{"formula": "Ag3In3SnSb", "sg": "Pm, no. 6", "case": "under biaxial strain of +2.4% in the (010) plane, other dimensions fixed", "xc": "r²SCAN", "⟨d_NN⟩ [Å]": 2.875, "shortest Sb–neighbor distance in the first coordination shell [Å]": 2.889, "d_max from Sb to its first coordination shell [Å]": 3.034}
{"formula": "HfTa2WC4", "sg": "R3m, no. 160", "case": "under biaxial strain of -3% in the (0001) plane, other dimensions fixed", "xc": "r²SCAN", "⟨d_NN⟩ [Å]": 2.181, "shortest C–neighbor distance in the first coordination shell [Å]": 2.153, "d_max from C to its first coordination shell [Å]": 2.233}
{"formula": "VAsCl", "sg": "Amm2, no. 38", "case": "uniaxial [001] strain of -2.4%, laterally clamped", "xc": "PBE+D3(BJ)", "⟨d_NN⟩ [Å]": 2.461, "shortest Cl–neighbor distance in the first coordination shell [Å]": 2.359, "d_max from Cl to its first coordination shell [Å]": 2.382}
{"formula": "BaHCl", "sg": "P6_3/mmc, no. 194", "case": "constrained to the SrHCl lattice", "xc": "GGA-PBEsol", "⟨d_NN⟩ [Å]": 2.602, "avg. NN distance at the Ba site (3 neighbors) [Å]": 2.357}
{"formula": "Li2TaSbO6", "sg": "R3", "case": "+4.5% shear strain between [0001] and [11-20]", "xc": "GGA-PBEsol", "⟨d_NN⟩ [Å]": 1.961, "shortest Li–neighbor distance in the first coordination shell [Å]": 1.963, "d_max from Li to its first coordination shell [Å]": 2.029}
{"formula": "In2Ga6Se5S3", "sg": "P3m1", "case": "+1.6% uniaxial strain along [11-20], other dimensions held", "xc": "PBE+D3(BJ)", "⟨d_NN⟩ [Å]": 2.474, "shortest S–neighbor distance in the first coordination shell [Å]": 2.398, "d_max from S to its first coordination shell [Å]": 2.517}
{"formula": "LiS4Br", "case": "freestanding sheet", "xc": "GGA-PBEsol", "⟨d_NN⟩ [Å]": 2.152, "vertical distance between the top and bottom atoms [Å]": 7.107, "lattice constant a [Å]": 3.604, "mean first-shell distance at the S site [Å]": 1.954}
{"formula": "InGaPSb", "sg": "Pmn2_1, no. 31", "case": "constrained to the InGaAsSb lattice", "xc": "GGA-PBEsol", "⟨d_NN⟩ [Å]": 2.532, "avg. NN distance at the P site (4 neighbors) [Å]": 2.513}
{"formula": "Co2Ni3CuAl6", "sg": "Cm, no. 8", "case": "uniaxial [001] strain of -4.5%, laterally clamped", "xc": "GGA-PBE", "⟨d_NN⟩ [Å]": 2.392, "shortest Cu–neighbor distance in the first coordination shell [Å]": 2.409, "d_max from Cu to its first coordination shell [Å]": 2.900}
{"formula": "FeCoB2", "sg": "P2_1/m, no. 11", "case": "uniaxial [001] strain of +4.5%, laterally clamped", "xc": "GGA-PBEsol", "⟨d_NN⟩ [Å]": 1.965, "shortest Co–neighbor distance in the first coordination shell [Å]": 2.118, "d_max from Co to its first coordination shell [Å]": 2.161}
{"formula": "monoclinic HfO2", "case": "under biaxial strain of +1.5% in the (001) plane, other dimensions fixed", "xc": "GGA-PBE", "⟨d_NN⟩ [Å]": 2.100, "shortest Hf–neighbor distance in the first coordination shell [Å]": 2.066, "d_max from Hf to its first coordination shell [Å]": 2.307}
{"formula": "tsumoite (BiTe)", "case": "+3% shear deformation between [0001] and [1-100]", "xc": "PBE+D3(BJ)", "⟨d_NN⟩ [Å]": 3.081, "shortest Bi–neighbor distance in the first coordination shell [Å]": 3.050, "d_max from Bi to its first coordination shell [Å]": 3.260}